{"formula": "Al₅In₃Pt₆Si", "sg": "R3, No. 146", "xc": "MACE-MPA-0 (machine-learned potential)", "volume [Å³ per atom]": 17.4}
{"formula": "FeHf₆Sn₂", "sg": "P6̄2m, No. 189", "xc": "HSE06", "volume [Å³ per atom]": 20.7}
{"formula": "BiSSbSeTe", "sg": "Pm, No. 6", "xc": "r2SCAN+D3(BJ)", "volume [Å³ per atom]": 29.3}
{"formula": "Pt₄Si₄Ti₃", "sg": "Immm, No. 71", "xc": "HISS", "volume [Å³ per atom]": 14.9}